Computed values

Calculations on the first intermediate in the aqueous cleavage of the Si-N bond of Si(NHSiH3)(OSiH3)(OH)-NHSiH3 (a cluster model of silicon oxynitride) by HF (3 further explicit waters, etchant at 1 mol/L, associative path; at this point: adduct) with B3LYP-D4/C-PCM yield a Si-N distance (bond to the leaving group) of 1.723 Å, a Si-F distance (new bond) of 1.743 Å and an angle between the new bond and the bond to the leaving group of 90 degrees.
Calculations on the reaction Ir(CH2CHCH2)2* → Ir(CH2CHCH2)* + CH2CHCH2* on Ir(111) with r2SCAN+rVV10//rev-vdW-DF2 (remark: the same calculation in rev-vdW-DF2 missed its lab check; the saddle is mainly another motion than the bond's breaking) yield an activation barrier from the adsorbed reactant of 0.66 eV.
Calculations on an In atom (bonded to 6 O at 2.07 to 2.37 Å) in a-InGaZnO4 (melt-quench model no. 4, without defects) with LAK on r2SCAN geometries (remark: such values missed their lab check, which had only other elements; a learned potential made the glass) yield a quadrupole coupling C_Q of ¹¹⁵In of -107 MHz.
With LAK on r2SCAN geometries, we obtain for a Zn atom (neighbours O at 1.99, 2.04, 2.08, 2.10 and 2.11 Å; H at 1.85 Å; nearest metal Ga at 2.98 Å; 1.85 Å from the defect) at interstitial H (charge 0; as H on metal; nearest metals Zn at 1.9 Å, Zn at 1.9 Å, In at 2.8 Å, In at 3.0 Å and Ga at 3.2 Å) in amorphous In-Ga-Zn-O (In:Ga:Zn = 2:3:1) (remark: a learned potential made the glass; this form is never the stable one in HSE06) a net s spin on the atom (in its PAW sphere) of -0.010 electrons, a net p spin on the atom (in its PAW sphere) of -0.005 electrons and a net d spin on the atom (in its PAW sphere) of 0.083 electrons.
Calculations on a lithium substitutional on tungsten in 2H-tungsten diselenide with HSE06 yield a distance from the Li atom to its nearest neighbour, Se (charge 0) of 2.55 Å, a displacement of the Li atom from the lattice site (charge 0) of 0.10 Å, a distance from the Li atom to its nearest neighbour, Se (charge -1) of 2.56 Å, a displacement of the Li atom from the lattice site (charge -1) of 0.12 Å, a distance from the Li atom to its nearest neighbour, Se (charge -2) of 2.55 Å and a displacement of the Li atom from the lattice site (charge -2) of 0.07 Å.
With a mean-field microkinetic model on optB88-vdW//rev-vdW-DF2 (worse than guessing on published processes), we obtain for thermal ALD of RuSi on Ru/Si-terminated CsCl-type RuSi(110) from Ru(EtCp)2, then SiH4, then H2 (doses: 10 Pa for 2 s then 100 Pa for 10 s then 100 Pa for 10 s, with 5 s purges) (remark: this model missed its lab check; growth from the precursor alone may be false; the model has no sink for the precursor's carbon, so any that stays limits growth; self-limited growth, off the film's composition, with solid SiC favoured) a net Ru growth per cycle (400 °C) of 0.66 atoms/nm² and a net Si growth per cycle (400 °C) of 1.0 atoms/nm².
Calculations on TlCu2Se2 in I4/mmm (r2SCAN structure) with LAK + Boltzmann transport with a constant relaxation time (remark: the same calculation in r2SCAN missed its lab check on Hall coefficients for a constant mean free path; so anisotropic that a polycrystal's value can lie far from the mean) yield an ordinary weak-field Hall coefficient at 295 K (negative if electron-like) (field along a) of 0.184 ×10⁻¹⁰ m³/C, an ordinary weak-field Hall coefficient at 295 K (negative if electron-like) (field along c) of 1.99 ×10⁻¹⁰ m³/C and an ordinary weak-field Hall coefficient at 295 K (negative if electron-like) (averaged over directions) of 0.787 ×10⁻¹⁰ m³/C.
Calculations on Si on Be's site in wurtzite BeO in P63mc (charge +2, no free-carrier scattering, averaged over directions) with r2SCAN + T-matrix and Boltzmann transport (remark: this method missed its lab check on dopants that give free carriers; the defect's scattering is probably a little low) yield a lattice thermal conductivity at 300 K (1e17 defects/cm³) of 353 W/(m K), a lattice thermal conductivity at 300 K (1e18 defects/cm³) of 349 W/(m K), a lattice thermal conductivity at 300 K (1e19 defects/cm³) of 316 W/(m K), a lattice thermal conductivity at 300 K (1e20 defects/cm³) of 191 W/(m K) and a lattice thermal conductivity at 300 K (1e21 defects/cm³) of 78.1 W/(m K).